With optB88-vdW, we obtain for a neutral Ru-on-Ge antisite in NbRuGe (space group P-6m2) (36-atom cell) an electronic density of states near the Fermi level (within about 0.4 eV) of 0.672 states/eV per atom.
With r²SCAN+SOC, we obtain for the (110) surface of Mg8La (space group I4/mmm) (6.8 Å film) a calculated energy gap of 0.00 eV.